gold (Au) (Fm3̄m), Ti substitutional
functional: RPBE
remark: it's magnetic in only some functionals
local magnetic moment of the Ti defect atom, positive when parallel to the cell's total moment: 0.00 μ_B

amorphous Al₂O₃ surface bearing 7.2 OH groups per nm², tetrakis(dimethylamido)molybdenum adsorbed on a full inhibitor layer of aniline (bound by aniline + OH* → C6H6N* + H2O; 4.5 per nm²), 1.11 nm² cell
functional: transition-state theory on optB88-vdW//r2SCAN+rVV10
remark: not checked against measurements; one patch of a glass that a learned potential made; the slab has a lower form; with estimated vibrations
log10 of the molecular desorption rate constant in s⁻¹ at 150 °C: 9.5
log10 of the molecular desorption rate constant in s⁻¹ at 250 °C: 11.3
log10 of the molecular desorption rate constant in s⁻¹ at 350 °C: 12.5

[Cr(OH)₂(H₂O)₄]⁺ in aqueous solution, octahedral, quartet
functional: ωB97M-V/SMD//B3LYP-D4 with no outer waters
ε_HOMO: -9.792 eV
orbital energy of the possibly diffuse LUMO: 0.478 eV
solvation energy ΔE_solv in implicit solvent: -345.9 kJ/mol
electric dipole moment with respect to the center of mass: 4.57 D

e + RuH₂(PF₃)₃ → H + RuH(PF₃)₃+ + 2e (dissociative ionization, gas phase)
functional: ωB97M-V//ωB97X-D3(BJ)
remark: not checked against measurements
thermochemical onset at 0 K: 10.33 eV

ZrNiH3 (Cmcm), r2SCAN structure, axes a < c < b
functional: LAK + Boltzmann transport with a constant mean free path
remark: the same calculation in r2SCAN missed its lab check; a component's sign depends on the scattering that is assumed
ordinary low-field Hall coefficient R_H for B ∥ a at 295 K (negative for electrons): -0.627 ×10⁻¹⁰ m³/C
ordinary low-field Hall coefficient R_H for B ∥ b at 295 K (negative for electrons): 1.33 ×10⁻¹⁰ m³/C
low-field ordinary R_H (295 K, H ∥ c): 2.04 ×10⁻¹⁰ m³/C
directionally averaged low-field Hall coefficient R_0 at T = 295 K: 0.914 ×10⁻¹⁰ m³/C

GaCl₂(OH)⁻(g) → GaCl₂(g) + OH⁻(g)
functional: ωB97M-V//ωB97X-D3(BJ)
remark: not checked against measurements
dissociation energy (T = 0 K): 4.00 eV

CH₃CH_ad → CH₃C_ad + H_ad on IrSi (011) (Si-terminated, axes b < a < c)
functional: r2SCAN+rVV10//rev-vdW-DF2
remark: not checked against measurements
reaction energy with each species adsorbed separately: 0.62 eV

one Sb atom on a suspended graphene membrane with a four-atom pore made by removing one C and the three atoms bonded to it, where it lands
functional: r2SCAN+rVV10
electrons lost by Sb according to Bader charge analysis: 0.99 e
Hirshfeld spin moment of Sb: 0.00 μ_B
total spin magnetic moment: 0 μ_B
shortest Sb–C interatomic distance: 2.06 Å

zinc-blende Ge₀.₅Si₀.₅ (F4̄3m), Fe substitutional on Ge, ordered model, charge -1, 1 unpaired electron, no free-carrier scattering, 1e20 defects/cm³, 300 K, relaxation-time approximation
functional: r2SCAN + T-matrix and Boltzmann transport
remark: this method missed its lab check on dopants that give free carriers; leaves out scattering by the defect's spin or reorientation; rough, as its electronic state depends on the k-points; the real, disordered material conducts heat much less well
frequency at which the cumulative κ_L reaches 50% of its total: 3.1 THz
cutoff phonon mean free path for 50% accumulation of κ_lat: 53 nm

N on O's site in a stack of monoclinic HfO2(010) between Mo(110) electrodes with 5.6 more O per nm², 9.9 Å from the electrode's outer plane at interface 1, in the monoclinic HfO2, at a site bonded to 3 Hf, 9.4×10¹³ per cm²
functional: r2SCAN meta-GGA
remark: one site in one model; not checked against measurements
E_f at the electrode's E_F (N₂ and O₂ molecule references): 3.69 eV

gaseous IrF, name: iridium monofluoride
functional: ωB97M-V without VV10//ωB97X-D3(BJ)
remark: not checked against measurements
isotropic static electronic polarizability: 6.17 Å3

wurtzite AlN with Mg on 16.7% of the cation sites and Ta on 8.33% of the cation sites, stress-free, one quasi-random Al36Mg8Ta4N48 cell
functional: r2SCAN+rVV10
static dielectric constant perpendicular to c at fixed strain: 8.48
static dielectric constant parallel to c at constant strain, ε_∥^S: 10.33

β-gallium(III) oxide (C2/m), Ni substitutional on Ga, charge 0, spin 1/2, on the Ga site with 6 O at a mean 2.00 Å, about C1 symmetry, nucleus: O with 3 Ga at 1.88 to 2.13 Å and 1 Ni at 1.89 Å, 1.89 Å from the atom with the most spin
functional: r2SCAN on HSE06 geometries
integrated spin magnetization in the atom's Voronoi volume: -0.031 electrons

the reaction Mo(CH2CHCH2)Cp(CO)2* → Mo(CH2CHCH2)(CO)2* + (Cp)* on Mo(110) precovered with 4.6 H per nm², 1.75 nm² cell
functional: RPBE//rev-vdW-DF2
remark: DFT didn't follow the whole path; the clean surface's value is doubtful
ΔΔE_TS (covered − clean, each vs. gas phase): 0.62 eV

Ti(0001) with one Ti atom 4.5 Å below the surface replaced by F, F relaxes off the site
functional: RPBE on rescaled rev-vdW-DF2 geometries
remark: the same calculation in rev-vdW-DF2 missed its lab check on pure metals; magnetic, but relaxed without spin
substitutional formation energy E_f (μ_F from gaseous HF minus 1/2 H₂, μ_Ti from bulk solid Ti): 0.81 eV

GaN (P63mc), Ge on Ga's site at the threading edge (a-type) dislocation, Burgers vector 1/3⟨11-20⟩, line along [0001], glide plane (1-100), core structure: 5/7 ring, one defect per 10.4 Å of line
functional: r2SCAN meta-GGA
remark: this method missed its lab check in Si
dislocation binding energy of the defect with charge +1, positive if attractive: 0.83 eV

intermediate 2 of the Ge(OH)₃-SiH₃ + HF₂⁻ reaction in water (Ge–Si scission, cluster model of SiGe), 3 further explicit waters, etchant at 1 mol/L, associative path; at this point: with the bond broken and a new group on the center
functional: ωB97M-V/SMD//B3LYP-D4
intrinsic atomic orbital (IAO) charge on the Ge center: 1.82 e
charge of the departing Si atom in the intrinsic atomic orbital basis: -0.22 e
new-bond Ge–F Wiberg index: 0.61

a-In-Ga-O (cation ratio In:Ga = 2:1), O atom (bonded to 3 In and 1 Ga; to 2 In and 1 Ga without the defect; 3.65 Å from the defect) at an O vacancy holding two H (charge 0; as two H on metals; the missing O was bonded to 4 In; nearest metals In at 2.1 Å, In at 2.2 Å, In at 2.6 Å, In at 2.6 Å and In at 3.5 Å)
functional: HSE06 on r2SCAN geometries
remark: such values missed their lab check; a learned potential made the glass
¹⁷O quadrupolar coupling constant C_Q: -3.12 MHz

scandium monosilicide (ScSi) (Cmcm), off-center substitutional O at the Si site
functional: r2SCAN meta-GGA
remark: another form has nearly the same energy
relaxation volume in a 192-site supercell: -0.1 Å3
minimum interatomic distance between the defect atom and Sc: 1.96 Å
distance of the O defect atom from the centre of its site: 1.14 Å
QTAIM charge of the O defect atom: -1.38 e

gas-phase dissociation Ti(SiMe3)Cl3 → TiCl3 + SiMe3
functional: PBE0-D3(BJ)//ωB97X-D3(BJ)
remark: not checked against measurements
D_0: 1.83 eV

Si₀.₂₅Ge₀.₇₅(001)-(2×1) with all other surface sites capped by H, band of the umbrella of GeH3 bonded to Si (2 modes per cell) at the reacting site after the step Ge2H6(g) → GeH3* + GeH3* (at the two atoms of one dimer (bare Si and bare Si)), 2.5 nm² cell
functional: DFT (PBEsol)
remark: not checked against measurements; the product may have lower forms; rough, from few k-points
infrared intensity per cell, sum of the two in-plane polarizations: 260 km/mol

gas-phase reaction Ti(OEt)4 → TiH(OEt)3 + MeCHO
functional: r2SCAN-D4//PBE0-D3(BJ)
remark: not checked against measurements; the saddle lies below the separated products
enthalpy of activation at 298 K (one step): 203.6 kJ/mol

amorphous SiO₂ surface bearing 4.1 OH groups per nm², reaction O-H* + Mo(NMe2)4 → O-Mo(NMe2)3* + HNMe2 (Mo(NMe2)4 = tetrakis(dimethylamido)molybdenum), 1.45 nm² cell, gas at 10 Pa
functional: transition-state theory on optB88-vdW//r2SCAN+rVV10
remark: r2SCAN+rVV10 missed its lab check on sticking probabilities; a structure isn't fully relaxed; an upper limit; no saddle was found; one patch of a glass that a learned potential made; the slab has a lower form
base-10 logarithm of the per-site net rate in s⁻¹ at 150 °C, assuming no competing reactions: 4.2
base-10 logarithm of the per-site net rate in s⁻¹ at 250 °C, assuming no competing reactions: 4.1
base-10 logarithm of the per-site net rate in s⁻¹ at 350 °C, assuming no competing reactions: 4.1
base-10 logarithm of the per-site net rate in s⁻¹ at 450 °C, assuming no competing reactions: 4.1

carbon (C) (P6₃/mmc), graphitic structure, in tension along [2-1-10], other stresses relaxed
functional: rev-vdW-DF2
remark: not checked against measurements
engineering strain corresponding to the ideal tensile strength: 30 %